Simulation summary

At the DFT-r2SCAN level, In3AsO4 (P63) shows a formation energy of -1.15 eV/atom.
At the rVV10 level, LaSn (P21/m) shows a density of states within about 0.4 eV of the Fermi level of 0.806 states/eV per atom.
At the optB88-vdW level, trigonal PtSnSSe3 (P3m1, no. 156) shows a volume of 23.3 Å³/atom.
At the DFT-PBEsol level, orthorhombic SnInF5 (Immm, no. 71) shows a formation energy of -2.24 eV/atom.
According to DFT-PBEsol, orthorhombic Fe4Y2Si3Ge (Amm2, no. 38) has a volume of 14.7 Å³/atom.
At the DFT-HSE06 level, hexagonal BeLiSb (P6_3mc, no. 186) shows a calculated smallest direct gap of 1.753 eV.
According to DFT-r2SCAN, Ti3MoCuNi (I4/mmm) (+2% biaxial strain in the (110) plane) has a density of states within about 0.4 eV of the Fermi level of 1.070 states/eV per atom, an energy relative to the unstrained cell of 6.144 meV/atom and a mean in-plane stress, positive in tension of 3.558 GPa.
At the DFT-HSE06 level, orthorhombic IrPTe (Pca2_1, no. 29) (using the IrAsTe cell parameters) shows a calculated smallest direct gap of 2.063 eV.
At the DD-r²SCANH level, orthorhombic MgBa2P2 (Cmc2_1, no. 36) shows a calculated band gap of 1.90 eV.
At the BEEF-vdW level, cubic Zr3HfN (Pm-3m, no. 221) (remark: without LO-TO splitting) shows a highest zone-center phonon frequency of 466 cm-1.
At the DFT-HSE06 level, NaAgAl2S4 (I-4) (-1% biaxial strain in the (001) plane) shows a strain normal to the (001) plane of 1.632 %.
At the LAK level, Ba2Ni3 (P-3m1) shows a density of states within about 0.4 eV of the Fermi level of 0.916 states/eV per atom.
According to r²SCAN+D4, tetragonal CaRb2Cl2I2 (I4/mmm, no. 139) (P = 6 GPa) has a volume of 30.9 Å³/atom.
According to DFT-r2SCAN, rhombohedral CoScH6 (R-3m, no. 166) has a mean electron effective mass of 0.89 m_e.
According to r²SCAN+rVV10, Rh4As4SeS3 (R3) (remark: doubtful: it includes the strain energy of another functional's geometry) has a formation energy of -0.75 eV/atom.
At the r²SCAN+D3(BJ)-ATM level, tetragonal Ti3Te2 (I4/mmm, no. 139) shows a density of states within about 0.4 eV of the Fermi level of 0.771 states/eV per atom.
According to rVV10, trigonal Mn2CaO8 (P-3m1, no. 164) has a bulk modulus of 26 GPa.
According to HLE16, monoclinic HgAg2GeS3Se (Cm, no. 8) (remark: doubtful) has a hole mass (harmonic mean over directions) of 1.431 m_e.
According to rSCAN, In2Al2P3As (P-4m2) (remark: doubtful: it includes the strain energy of another functional's geometry) has a formation energy of -0.55 eV/atom.
According to AM05, tetragonal PbInIr2 (P4/mmm, no. 123) has a density of states within about 0.2 eV of the Fermi level of 0.365 states/eV per atom and a mean Fermi velocity of 7.056 10⁵ m/s.
At the DFT-PBEsol level, tetragonal Mg2NaRbAs2 (P4mm, no. 99) (remark: doubtful) shows a mean electronic relative permittivity of 8.017 and a long-wavelength refractive index (mean over directions) of 2.832.
According to SevenNet-0 (machine-learned potential), hexagonal InNi5 (P-62m, no. 189) has a lowest optical phonon at the zone centre (negative if imaginary) of 124.0 cm⁻¹.
At the PET-OMat-S (machine-learned potential) level, TlZrS2Cl (P21/m) shows a shear modulus (Hill average) of 14.14 GPa, a Young's modulus (Hill average) of 36.14 GPa, a highest zone-centre vibration of the computed cell of 317.1 cm⁻¹, a Poisson's ratio (Hill average) of 0.278, a longitudinal speed of sound in a polycrystal of 3.111 km/s and a transverse speed of sound in a polycrystal of 1.725 km/s.
According to DFT-PBEsol, rhombohedral Cd4SSeTe2 (R3m, no. 160) (ε_biax = -0.5% in the (0001) plane) has an energy relative to the unstrained cell of 0.371 meV/atom and a mean in-plane stress, positive in tension of -0.391 GPa.
At the RPA@r²SCAN level, C15b Laves phase Ni4MgCa shows a formation energy of -0.16 eV/atom.
According to optPBE-vdW, orthorhombic Mg2NaCsSbAs (Imm2, no. 44) has a volume of 32.3 Å³/atom.
At the DFT-r2SCAN level, rhombohedral La2Ge2Se (R-3m, no. 166) (P = 4 GPa) shows a lowest optical phonon at the zone centre (negative if imaginary) of 99.02 cm⁻¹.
At the PBEsol+DMFT level, tetragonal ZrTiSb (I4mm, no. 107) shows a calculated band gap of 0.00 eV.
According to DFT (LDA), rhombohedral SrBaRbO6Br (R3m, no. 160) (using the RbBaSrO6I cell parameters) has a calculated smallest direct gap of 0.804 eV.
According to mBEEF, tetragonal Nb2Ta3 (I4/mmm, no. 139) has a density of states within about 0.2 eV of the Fermi level of 1.423 states/eV per atom.
According to PET-OMAD-S (machine-learned potential), orthorhombic Sc2Ba2AsP (Imma, no. 74) has a volume of 32.0 Å³/atom.
According to PET-MAD-S 1.6+D3(BJ) (machine-learned potential), monoclinic ThCaRb2Se4 (P2/m, no. 10) has a bulk modulus of 36 GPa.